First-principles data

hybrid DFT (HSE06) predicts that BaMgO2 in P3121 has a calculated direct band gap of 4.82 eV.